DFT results

According to DFT-r2SCAN, monoclinic ordered Si2.5Ge1.5C in Cm, No. 8 has an electronic DOS in a window of about ±0.2 eV centered on the Fermi energy of 0.053 states/eV per atom.
At the DFT-PBEsol level, cubic Ru7Ti in Fm-3m, No. 225 shows an electronic DOS in a window of about ±0.2 eV centered on the Fermi energy of 1.071 states/eV per atom.
According to DFT-HSE06, NiAs-type titanium(II) selenide has an electronic DOS in a window of about ±0.2 eV centered on the Fermi energy of 0.355 states/eV per atom and a ⟨vF⟩ of 2.999 10⁵ m/s.
At the LDA+U+SOC level, cubic PbFeBa2O6 in Fm-3m, No. 225 (external pressure of 6 GPa) (remark: not the ground state) shows an electronic DOS in a window of about ±0.2 eV centered on the Fermi energy of 0.125 states/eV per atom, a largest single-site spin moment (m_max) of 3.594 Bohr magnetons and a maximum absolute local orbital moment of 0.015 Bohr magnetons.
According to DFT-PBEsol, MnCr2SnSe6 in R3 (on the lattice of MnCr2GeSe6) has an electronic DOS in a window of about ±0.2 eV centered on the Fermi energy of 0.490 states/eV per atom, a spin polarization near EF of 8.53 % and a largest single-site spin moment (m_max) of 3.142 Bohr magnetons.
According to SCAN+rVV10, tetragonal PtTa8 in I4/mmm, No. 139 has an electronic DOS in a window of about ±0.2 eV centered on the Fermi energy of 0.683 states/eV per atom.
According to DFT-r2SCAN, hexagonal Al3Hf4 in P6/mmm, No. 191 (+4.5% biaxial strain parallel to (0001)) has an electronic DOS in a window of about ±0.2 eV centered on the Fermi energy of 0.389 states/eV per atom, an energy difference ΔE with respect to the unstrained lattice of 62.73 meV atom⁻¹ and an average in-plane normal stress (+ tensile, − compressive) of 10.88 GPa.
At the DFT (LDA) level, tetragonal CrNbN in P4/nmm, No. 129 (uniaxial strain ε = +1% along [110]) shows an electronic DOS in a window of about ±0.2 eV centered on the Fermi energy of 0.389 states/eV per atom.
At the DFT-r2SCAN level, tetragonal NbCs2Br4I2 in I4/mmm, No. 139 (at the lattice parameters of Rb2NbBr4I2) shows an electronic DOS in a window of about ±0.2 eV centered on the Fermi energy of 1.070 states/eV per atom.
At the HSE12s level, hexagonal ordered Mg0.875Zn0.125 in P-6m2, No. 187 (remark: doubtful) shows an electronic DOS in a window of about ±0.2 eV centered on the Fermi energy of 0.318 states/eV per atom.
At the SCAN+rVV10 level, orthorhombic In5N2PAs2 in Imm2, No. 44 shows an electronic DOS in a window of about ±0.2 eV centered on the Fermi energy of 0.027 states/eV per atom.
At the WC level, trigonal ordered In0.5Ga0.5As0.5Sb0.5 in P3m1, No. 156 (at the lattice parameters of InGaPSb) shows an electronic DOS in a window of about ±0.2 eV centered on the Fermi energy of 0.120 states/eV per atom.
According to DFT-PBEsol, monoclinic ordered Rb1.5K0.5MgPb in Pm, No. 6 has an electronic DOS in a window of about ±0.2 eV centered on the Fermi energy of 0.302 states/eV per atom.
At the DFT-HSE06 level, orthorhombic MoV2Ti in Immm, No. 71 (at the lattice parameters of TiV2Cr) shows an electronic DOS in a window of about ±0.2 eV centered on the Fermi energy of 0.924 states/eV per atom and a ⟨vF⟩ of 4.005 10⁵ m/s.
According to r2SCAN+rVV10, trigonal Hg2MgTe3 in P-3m1, No. 164 (at the lattice parameters of CdHg2Te3) has an electronic DOS in a window of about ±0.2 eV centered on the Fermi energy of 0.509 states/eV per atom.
At the DFT-PBEsol level, TiMo3 in Fm-3m (+3% biaxial strain in the (111) plane) shows an electronic DOS in a window of about ±0.2 eV centered on the Fermi energy of 0.804 states/eV per atom, a ⟨vF⟩ of 5.516 10⁵ m/s, an energy difference ΔE with respect to the unstrained lattice of 24.08 meV atom⁻¹ and an average in-plane normal stress (+ tensile, − compressive) of 8.874 GPa.